{"formula": "reduced-density amorphous InGaZnO4 (ρ = 5.53 g cm⁻³)", "case": "Ga atom (bonded to 6 O; to 5 O without the defect; 2.49 Å from the defect) at interstitial H (charge -1; as a hydroxyl; nearest metals Ga at 2.4 Å, Ga at 2.5 Å, Zn at 2.5 Å, Zn at 2.7 Å and In at 2.9 Å)", "xc": "HSE06 on r²SCAN geometries", "remark": "such values missed their lab check; a learned potential made the glass; metals trap two of the electrons, and in HSE06 such forms are almost never as stable as charge +1; includes a lasting rearrangement of the glass", "⁷¹Ga quadrupolar coupling constant C_Q [MHz]": 18.0}